Computed values

| formula | symmetry | method | result | measured |
|---|---|---|---|---|
| Cd(NO3)Br | Pc, No. 7 | HSE06+D3 | computed least direct gap 4.52 eV; density 4.12 g/cm³ | - |
| 1T-HfS2 | P-3m1 | HSE06+D3 | computed least direct gap 2.67 eV; density 6.31 g/cm³ | density 6 g/cm³ (hexagonal) |
| PtI3 | C2/c, No. 15 | HSE06 | computed least direct gap 1.01 eV | - |
| TlSbS2 | R3, No. 146 | r2SCAN | computed least direct gap 1.49 eV | TlSbS2 (P-1): smallest direct gap 1.69 eV (300 K, reflectivity) |